Calculated properties

crystal & symmetry & case & method & remark & result & experiment \\
\hline
3R-molybdenum disulfide & R3m & freestanding sheet, 1 layer & LDA & - & cleaving energy 0.28 J/m2 & - \\
Bi1 Nb6 Sb1 & Pm-3 & neutral vacancy on the Sb sublattice (V_Sb), 32-atom cell, from the pure elements & PET-MAD-S 1.6 (machine-learned potential) & - & E_f 4.94 eV & - \\
CuAl3 & C2/m & (010) surface, 8.3 Å film & EAM (force field) & - & γ_surf 1.23 J/m2 & - \\
La2ScInO6 & P21/c & - & MACE-MPA-0 (machine-learned potential) & without LO-TO splitting & top zone-centre optical mode 593 cm^-1 & - \\
Ga2AlAs3 & I-4m2 & (100) surface, 10.2 Å film & LDA & doubtful: it includes the strain energy of another functional's geometry & γ_surf 0.83 J/m2 & - \\
α-Ga2O3 & R-3c & (0001) surface, 9.1 Å film & HSE06@PBE & - & E_vac − E_CBM 3.90 eV & Ga2O3 (β): electron affinity 4 eV (bulk) \\
Sr2LaRuO6 & R-3 & - & PBEsol & - & E_f -2.47 eV atom⁻¹ & - \\
MgZn4S5 & Imm2 & (100) surface, 5.7 Å film & r²SCAN+D4 & - & ionization potential (IP) 6.27 eV & - \\
(110) Nb1 Si4 Ti1 surface & F222 & 6.2 Å film & r2SCAN & - & density of states within about 0.2 eV of the Fermi energy 0.547 states/eV per atom & - \\
Tl2O & R-3m & - & r²SCAN+rVV10 & - & effective mass of electrons 0.18 m_e & - \\
high-pressure cubic palladium(II) fluoride & - & - & r2SCAN & doubtful: a missing or small moment may come from starting with too little spin, or none & calculated band gap 0.00 eV & - \\
(110) L10 NiCu surface & - & 14.0 Å film & PBEsol & doubtful & density of states within about 0.2 eV of the Fermi energy 1.312 states/eV per atom & - \\